Calculations on Al3NbO7 [#65] with SevenNet-0 (machine-learned potential) yield a volume of 10.9 Å3/atom.